Crystal  Symmetry  System  Method  Remark  Result
Sr3Zn2Sc2As2O5  I4/mmm  -  the study of doping limits (r2SCAN, against HSE06's band edges)  -  VBM-referenced Fermi energy at the hole-doping limit -0.40 eV; n-type doping limit below the conduction band minimum 0.43 eV
InSbO3  R-3  -  rev-vdW-DF2  -  net magnetization 0.00 μ_B/atom
Cd20PdSe21  C2/m  -  HSE06 hybrid DFT  -  net magnetization 0.00 μ_B/atom
Zn3AlAsS3  Pmn2_1  -  r2SCAN meta-GGA  -  atomic volume 20.4 Å3/atom
Ga3BN4  Cm  -  HSE06 hybrid DFT  -  calculated direct band gap 3.67 eV; calculated energy gap including spin-orbit interaction 3.67 eV; mass per unit volume 5.79 g/cm3; energy relative to competing phases 281 meV atom⁻¹
Pb2IrO6  P42/mnm  -  r2SCAN meta-GGA  the magnetic order is undecided  net magnetization 0.12 μ_B/atom
Ti2TcNiCuGa  P3m1  -  r2SCAN meta-GGA  -  mass per unit volume 7.85 g/cm3; energy relative to competing phases 44 meV atom⁻¹; atomization energy per atom 4.95 eV/atom; electronic DOS g(EF) 0.58 per eV per atom
NaCuBeSnS4  I-4  -  r2SCANh  -  calculated bandgap energy 2.43 eV
NaRuO3  R-3  -  HSE06 hybrid DFT  -  calculated direct band gap 2.33 eV
Hf2N2Te  P-3m1  -  r2SCAN meta-GGA  -  formation energy per atom -1.65 eV/atom
KB4C2N3  Cmcm  -  r2SCAN meta-GGA  -  formation energy per atom -0.92 eV/atom
Hf2N2S  P-3m1  -  r2SCAN+rVV10  -  atomic volume 14.1 Å3/atom
Sr2ZrTiN4  P4mm  -  the study of doping limits (r2SCAN, against HSE06's band edges)  -  VBM-referenced Fermi energy at the hole-doping limit 0.32 eV; n-type doping limit below the conduction band minimum -0.96 eV
Ge3SeS2  Pnma  -  r2SCAN+rVV10  -  net magnetization 0.00 μ_B/atom
GeNb2Te4  P2/m  -  r2SCAN+rVV10  -  atomic volume 26.3 Å3/atom
Ba3Sn2RuO9(001) surface  P4/mmm  -  r2SCAN meta-GGA  on the SnO2 side of (001), with the saddle 0.78 eV below the gas  energy barrier for dissociating gaseous H2O on the surface (r²SCAN) 0.00 eV
Ta (tantalum metal)  Pnma  -  r2SCAN meta-GGA  -  energy relative to competing phases 45 meV atom⁻¹; electronic DOS g(EF) 1.18 per eV per atom
LaSc(BO3)2  R-3  -  r2SCAN meta-GGA  -  high-frequency dielectric constant 3.46; wavenumber of the lowest optical phonon at the Γ point 91 1/cm; highest optical phonon frequency for q → 0 including the nonanalytic term 1372 1/cm
Cu3HfTa3O12  P2/c  neutral Va_O  r2SCAN meta-GGA  -  net moment change per monovacancy (ΔM_vac) -2 Bohr magnetons
Ga3Si4S3(0001) surface  P-3m1  -  r2SCAN+rVV10  -  surface energy 0.13 J m⁻²
Cs6Ta5Nb(O2)F34  P1  -  r2SCAN+rVV10  -  mass per unit volume 4.92 g/cm3; energy relative to competing phases 35 meV atom⁻¹; atomization energy per atom 5.28 eV/atom
VF5 (vanadium pentafluoride)  P1  -  HSE06 hybrid DFT  -  calculated bandgap energy 4.91 eV
YAl2N3  Cmc2_1  -  r2SCANh  -  atomic volume 12.3 Å3/atom
IrCu  R-3m  -  r2SCAN meta-GGA  -  atomic volume 13.1 Å3/atom
Cr3Nb5Se20  Pm  -  r2SCAN+rVV10  -  mass per unit volume 5.93 g/cm3; energy relative to competing phases 11 meV atom⁻¹; atomization energy per atom 4.33 eV/atom; electronic DOS g(EF) 0.20 per eV per atom
GaAs3O9(110) surface  Cc  -  r2SCAN meta-GGA  -  surface energy 0.73 J m⁻²
Ni3Ga3Sn  P-3m1  -  r2SCAN meta-GGA  -  net magnetization 0.00 μ_B/atom
Cu3AlTe3  Pnma  -  r2SCAN meta-GGA  -  calculated bandgap energy 0.64 eV
In2SbTe(111) surface  P4/mmm  -  r2SCAN+rVV10  -  electron work function 4.51 eV
Cs2NdTbTe4  P2/m  -  r2SCAN meta-GGA  -  atomic volume 41.0 Å3/atom
Rh3In3Bi4(211) surface  Im-3m  -  r2SCAN+rVV10  -  surface energy 0.66 J m⁻²
TiSi39C40  Cm  -  r2SCAN meta-GGA  -  atomic volume 10.4 Å3/atom